| formula | space group | functional | energy of formation [eV per atom] | measured |
|---|---|---|---|---|
| monoclinic BiFeO3 | Cc, #9 | r²SCAN+U | -1.5 | - |
| orthorhombic Lu2O5Zr | Cmcm, #63 | r²SCAN0 | -3.9 | - |
| cubic In2IrPd | Fm-3m, #225 | r²SCAN+rVV10 | -0.4 | - |
| tetragonal Hf4OsReRh2 | P4/mmm, #123 | r2SCAN | -0.8 | - |
| orthorhombic HfTe5 | Cmcm, #63 | r2SCAN | -0.5 | - |
| monoclinic La2LiO6V | P21/c, #14 | r2SCAN | -3.2 | - |
| hexagonal CaInSn | P63mc, #186 | r2SCAN | -0.5 | - |
| monoclinic MoO4Pb | P21/c, #14 | r²SCAN+U | -1.8 | MoO4Pb (wulfenite, I41/a): formation enthalpy = -1051.9 kJ/mol (298.15 K) |
| orthorhombic BaO3Ti | Amm2, #38 | r²SCANh | -3.4 | BaO3Ti (P4mm): formation enthalpy = -1659.8 kJ/mol (298 K) |
| SrGaAsO | P63mc | r²SCANh | -1.8 | - |
| tetragonal Bi2LiSm | P4/nmm, #129 | r2SCAN | -0.8 | - |
| GaN | - | r2SCAN | -0.6 | formation enthalpy = -37.7 kcal/mol, or -0.817 eV/atom (N2 equilibrium pressure) |
| Zr3TiN4 | R-3m | r2SCAN | -1.9 | - |
| rhombohedral AgCu3O12V4 | R3, #146 | r²SCAN+U | -1.8 | - |
| Sc2Nb4C3N3 | P-3m1 | r2SCAN | -1.3 | - |
| monoclinic B6BaO10 | P21, #4 | r2SCAN | -2.7 | - |
| orthorhombic HK | Cmcm, #63 | r2SCAN | -0.2 | HK (Fm-3m): formation enthalpy = -13.6 kcal/mol (298 K) |
| orthorhombic CuIPdTe2 | Pnma, #62 | r2SCAN | -0.2 | - |
| orthorhombic Hf5Mo4Re2Ta | Amm2, #38 | r2SCAN | -0.2 | - |
| orthorhombic Ag2BaGeS4 | I222, #23 | r2SCAN | -0.9 | - |
| tetragonal As8BeCu2Ge2Si3 | P-4, #81 | HSE06 | -0.1 | - |
| Ge2Nb4O11S | Pc | r²SCANh | -2.4 | - |
| monoclinic Br5SiY | P21/m, #11 | r2SCAN | -1.5 | - |
| trigonal B19F27K2N19PSi2Sn6 | P3, #143 | HSE06 | -2.0 | - |